{"compound": "NaMgNiAtO6", "space_group": "P312", "method": "r2SCAN+U", "unsigned quadrupole coupling constant (QCC) of Mg [MHz]": 5.40, "highest zero-field quadrupole resonance frequency of the Mg nuclei [MHz]": 1.62, "zz component of the Ni electric-field-gradient tensor in its principal axis system [×10²¹ V/m²]": -0.152, "asymmetry parameter of the electric field gradient at Ni": 0.13, "unsigned quadrupole coupling constant (QCC) of Ni [MHz]": 0.597, "highest zero-field quadrupole resonance frequency of the Ni nuclei [MHz]": 0.299}
{"compound": "CsNaSnF6", "space_group": "P312", "method": "r2SCAN shifted to the HSE06 gap", "RI at 589 nm (polarization ⊥ c)": 1.38, "n (E ∥ c, λ = 589 nm)": 1.37}
{"compound": "K2PdBr4", "space_group": "P4/mmm", "method": "r2SCAN+rVV10", "B/G": 1.71, "speed of sound (longitudinal) [km/s]": 2.69, "shear sound velocity [km/s]": 1.54, "average elastic wave velocity vm [km/s]": 1.71, "Debye temperature (ΘD) [K]": 160, "glass limit of κ_lat [W/m·K]": 0.32}
{"compound": "Ca2RhPt4Ge3", "space_group": "P-4m2", "method": "r2SCAN", "width of the photon-energy range with hyperbolic dispersion [eV]": 0.00, "mean interband ε″ (800–2500 nm)": 40}
{"compound": "Y2MnC2", "space_group": "Pnma", "method": "r2SCAN", "elastic stiffness C11 [GPa]": 189, "elastic stiffness C12 [GPa]": 45.5, "elastic stiffness C13 [GPa]": 71.8, "elastic stiffness C22 [GPa]": 280, "elastic stiffness C23 [GPa]": 60.5, "elastic stiffness C33 [GPa]": 196}
{"compound": "LiAg3O2", "space_group": "Ibam", "method": "GW (G0W0 from r2SCAN)", "calculated band gap [eV]": 1.8}
{"compound": "BiCuS", "space_group": "P1", "method": "r2SCAN", "elastic stiffness C45 [GPa]": -0.3, "elastic stiffness C46 [GPa]": -0.1, "elastic stiffness C56 [GPa]": 4.1}
{"compound": "(HBr)(Br2)", "space_group": "P-1", "method": "r2SCAN+rVV10 shifted to the HSE06 gap", "refractive index along c* at a wavelength of 589 nm": 1.65, "n(589 nm) at 40° from the a axis": 1.83, "589 nm refractive index along an indicatrix axis inclined at 34° to b": 3.07}